First-principles data

We ran ωB97M-V/C-PCM//B3LYP-D4 on Hf–N bond breaking by OH⁻(aq) in the Hf(OH)3-NHHf(OH)3 cluster model of an oxidized Hf nitride surface (3 additional explicit water molecules, 1 M etchant, hydrolysis) (remark: this method missed its lab check; the metal has fewer neighbors than in many solids, so may react far more easily than its film; the metal may hold too few waters; ωB97M-V's barriers on metals are below measured ones; forms with a further bridge, which can be much lower, were left out) and found that its activation free energy at 25 °C (largest rise from the reactants or any earlier minimum) is 66.5 kJ mol⁻¹ and its per-bond log10 TST rate (rate in s⁻¹) for 1 M etchant at T = 25 °C is 1.1.
When interstitial N diffusion in Ni3Al in Pm-3m (NH3 and H2 partial pressures of 1 bar each, dilute-solution approximation, compound formation neglected) is calculated with r2SCAN + harmonic transition-state theory (remark: not checked against measurements; run without spin, though r2SCAN would give the crystal moments; beyond the dilute limit, so only a formal value), the log10 permeability in atoms/(m·s) at 800 °C is 11.7.
We ran LAK on r2SCAN geometries on an In atom (bonded to 4 O and 1 H; to 5 O without the defect; 1.87 Å from the defect) at interstitial H (charge -1; as H on metal; nearest metals Zn at 1.7 Å, In at 1.9 Å, Zn at 2.7 Å, Zn at 2.8 Å and Zn at 3.0 Å) in amorphous ternary oxide containing indium and zinc in a mole ratio of 1 to 5 (remark: such values missed their lab check, which had only other elements; a learned potential made the glass; usually not the lowest form at this charge; includes a lasting rearrangement of the glass) and found that its quadrupole coupling constant C_Q of ¹¹⁵In is 225 MHz.
We ran r2SCAN+rVV10 on the band of the symmetric Si-C stretch of CH3 bonded to Si (mixed with the Al-O stretch of O bonded to three Al and Si; one mode per cell) at the reacting site after the step SiMe3(NMe2) → SiMe3* + NMe2* on bare α-Al2O3(0001) (1.4 nm² cell) (remark: such values missed their lab check in r2SCAN+rVV10; other bonds also changed, which the equation doesn't show; the product may have lower forms) and found that its harmonic frequency ω is 659 cm⁻¹.
We ran r2SCAN on cleavage fracture on (110) planes in BaTiO3 in P4mm (tetragonal perovskite-type, separation through a shared atomic plane whose atoms go partly to each side, symmetric O termination) (remark: in r2SCAN the structure is unstable, or nearly so, even before it's strained; this cut was chosen for its relaxed work, and a flat one may break fewer bonds) and found that its rigid decohesion energy at an opening of 0.15 Å is 0.131 J/m², its rigid decohesion energy at an opening of 0.3 Å is 0.443 J/m², its rigid decohesion energy at an opening of 0.45 Å is 0.845 J/m², its rigid decohesion energy at an opening of 0.55 Å is 1.132 J/m², its rigid decohesion energy at an opening of 0.6 Å is 1.277 J/m² and its rigid decohesion energy at an opening of 0.8 Å is 1.837 J/m².
We ran r2SCAN on an In atom (bonded to 6 O; 2.31 Å from the defect) at an O vacancy (charge +2; the missing O was bonded to 3 In and 1 Zn; nearest metals In at 2.3 Å, In at 2.3 Å, Zn at 2.5 Å, In at 2.5 Å and Ga at 3.4 Å) in amorphous oxide with a metal composition of In:Ga:Zn = 3:2:1 (remark: not checked against measurements; a learned potential made the glass; includes a lasting rearrangement of the glass; without the cell's charged background, about 0.2 eV higher per unit of positive charge; with the core hole its sign may differ) and found that its In 1s binding energy shift in the initial-state approximation, relative to the In mean in the pristine film is -0.24 eV and its initial-state ΔBE(In 1s) vs. the same atom without the defect is -0.12 eV.
We ran r2SCAN ΔSCF on HSE06+D3(BJ) geometries on an O atom (bonded to 3 Hf at 2.12 to 2.29 Å; 0.0 Å from the defect's centre; 2.0 Å into the amorphous HfO2 from the interface) at an O dangling bond (backed by three Hf) (charge 0; spin moment 1 μB; 2.0 Å into the amorphous HfO2 from the interface) in a stack of a-HfO2 on monolayer MoS2 (remark: atoms' shifts narrowly missed their lab check; one small model of the interface; the mean of any spin-split line; the carrier is trapped on other atoms nearby) and found that its XPS binding-energy shift of O 1s from the same atom's defect-free value is -2.24 eV.
We ran B3LYP-D4/C-PCM with 12 explicit outer waters on aqueous [Rh(C3H4N2)(OH)(H2O)4]²⁺ (octahedral, singlet, ligand bound by 1 ring N, protonated at ring N; ligand, in any protonation state: imidazole) and found that its Rh–N(ligand ring) bond length (mean) is 1.991 Å, its mean Rh–OH bond distance is 2.016 Å, its mean bond length ⟨Rh–Ow⟩ is 2.077 Å, its H-bond count with outer waters (solute as donor) is 8 and its number of H-bonds accepted from outer-shell waters is 4.